Calculated properties

| Compound | System | Theory | Remark | Result |
|---|---|---|---|---|
| clean TiN(100) | reaction ZrCp(NMe2)3 → Zr(C5H5)(NMe2)2* + NMe2* (ZrCp(NMe2)3 = (cyclopentadienyl)tris(dimethylamido)zirconium), lateral cell area 1.16 nm², under 10 Pa of gas | transition-state theory on optB88-vdW//r2SCAN+rVV10 | r2SCAN+rVV10 missed its lab check on sticking probabilities; a higher saddle may lie on the way; a structure isn't fully relaxed; crowded by its periodic images | Arrhenius activation energy of the reaction from the adsorbed state (250 °C) 0.80 eV; log10 of the rate constant of the reaction from the adsorbed state in s⁻¹ (250 °C) 4.7; log10 of the reverse rate constant in s⁻¹ (250 °C) -1.2; log10 of the forward rate per site in s⁻¹, ignoring the reverse reaction (250 °C) 4.0 |
| chlorinated monoclinic HfO2(-111) surface with 2.3 terminal and 6.9 bridging Cl atoms per nm² | reaction Mo(CO)6 → Mo(CO)5* + CO, lateral cell area 1.31 nm², under 10 Pa of gas | transition-state theory on ωB97M-V//r2SCAN+rVV10 | r2SCAN+rVV10 missed its lab check on sticking probabilities; includes the strain of a crowded layer | Arrhenius activation energy of the reaction from the adsorbed state (250 °C) 1.37 eV; log10 of the rate constant of the reaction from the adsorbed state in s⁻¹ (250 °C) 0.8; log10 of the reverse rate constant in s⁻¹ (250 °C) 7.1; log10 of the reaction probability per collision (250 °C) -11.7 |
| clean tungsten (110) surface | reaction ZrCp(NMe2)3 → C11H22N3Zr* + H* (by C-H scission; ZrCp(NMe2)3 = (cyclopentadienyl)tris(dimethylamido)zirconium) at a full inhibitor layer of butanethiol (bound by BuSH → C4H9S* + ½ H2; 6.1 per nm²), less one molecule per cell,, lateral cell area 1.48 nm², under 10 Pa of gas | transition-state theory on optB88-vdW//r2SCAN+rVV10 | not checked against measurements; from a constrained structure, not a true saddle; the reference layer relaxed to a lower form; with estimated vibrations | Arrhenius activation energy of the reaction from the adsorbed state (250 °C) 5.01 eV; log10 of the rate constant of the reaction from the adsorbed state in s⁻¹ (250 °C) -40.3; log10 of the reaction probability per collision (250 °C) -52.3 |
| a-SiO2 with an OH site density of 4.1 sites/nm² | reaction O-H* + Ru(EtCp)2 → O-Ru(EtCp)* + EtCpH (Ru(EtCp)2 = bis(ethylcyclopentadienyl)ruthenium) at a full inhibitor layer of (tert-butyl)(dimethylamino)dimethylsilane (bound by SiMe2(tBu)(NMe2) + H* → SiC6H15* + C2H7N; 2.1 per nm²), less one molecule per cell,, lateral cell area 1.45 nm², under 10 Pa of gas | transition-state theory on r2SCAN+rVV10 | not checked against measurements; a higher saddle may lie on the way; an unconfirmed saddle; one patch of a glass that a learned potential made; the slab has a lower form; with estimated vibrations | Arrhenius activation energy of the reaction from the adsorbed state (250 °C) 2.44 eV; log10 of the prefactor of the reaction from the adsorbed state in s⁻¹ (250 °C) 11.1; log10 of the rate constant of the reaction from the adsorbed state in s⁻¹ (250 °C) -12.5; log10 of the reverse rate constant in s⁻¹ (250 °C) 8.3; log10 of the reaction probability per collision (250 °C) -23.1 |
| bare Cu(111) | reaction HfCl4 → HfCl3* + Cl* at a full inhibitor layer of pinacolborane (bound by HBpin → BC6H12O2* + ½ H2; 2.7 per nm²), less one molecule per cell,, 1.48 nm² cell, gas at 10 Pa | transition-state theory on optB88-vdW//r2SCAN+rVV10 | not checked against measurements; an unconfirmed saddle; the inhibitors move aside, over an unknown barrier; with estimated vibrations | Arrhenius activation energy of the reaction from the adsorbed state (250 °C) 0.28 eV; log10 of the rate constant of the reaction from the adsorbed state in s⁻¹ (250 °C) 10.5; log10 of the reverse rate constant in s⁻¹ (250 °C) 7.8; log10 of the forward rate per site in s⁻¹, ignoring the reverse reaction (250 °C) 4.1 |
| amorphous Al2O3 with 7.2 F per nm² | reaction Hf(NEtMe)4 → Hf(NEtMe)3* + NEtMe* (Hf(NEtMe)4 = tetrakis(ethylmethylamido)hafnium), 2.22 nm² cell, gas at 10 Pa | transition-state theory on optB88-vdW//r2SCAN+rVV10 | r2SCAN+rVV10 missed its lab check on sticking probabilities; includes a rearrangement of the surface; one patch of a glass that a learned potential made; the slab has a lower form | Arrhenius activation energy of the reaction from the adsorbed state (250 °C) 0.81 eV; log10 of the rate constant of the reaction from the adsorbed state in s⁻¹ (250 °C) 4.9 |
| Ru(0001), with a full layer of H in fcc hollows | reaction MoF6 → MoF5* + F*, 1.01 nm² cell, gas at 10 Pa | transition-state theory on r2SCAN+rVV10 | this method missed its lab check on sticking probabilities; a structure isn't fully relaxed; another reaction may be faster; the saddle may be that of another motion | Arrhenius activation energy of the reaction from the adsorbed state (250 °C) 1.42 eV; log10 of the prefactor of the reaction from the adsorbed state in s⁻¹ (250 °C) 13.2; log10 of the rate constant of the reaction from the adsorbed state in s⁻¹ (250 °C) -0.5; log10 of the forward rate per site in s⁻¹, ignoring the reverse reaction (250 °C) -6.5 |
| non-crystalline RuO2 skin on Ru(0001) carrying 3.8 OH groups per nm² (native oxide of ruthenium, modelled) | reaction Ru(EtCp)2 → C14H17Ru* + H* (by C-H scission, and then H2O leaves to the gas; Ru(EtCp)2 = bis(ethylcyclopentadienyl)ruthenium) at a full inhibitor layer of pyridine (bound by pyridine → pyridine*; 1.9 per nm²), lateral cell area 1.57 nm², under 10 Pa of gas | transition-state theory on optB88-vdW//r2SCAN+rVV10 | not checked against measurements; its electronic state is in doubt; one patch of a glass that a learned potential made; the reference layer relaxed to a lower form; with estimated vibrations | Arrhenius activation energy of the reaction from the adsorbed state (250 °C) 1.29 eV; log10 of the rate constant of the reaction from the adsorbed state in s⁻¹ (250 °C) 1.1; log10 of the reverse rate constant in s⁻¹ (250 °C) 9.9; Arrhenius activation energy of desorption of the gaseous product (250 °C) 0.54 eV; log10 of the rate constant of desorption of the gaseous product in s⁻¹ (250 °C) 8.2; log10 of the reaction probability per collision (250 °C) -6.5 |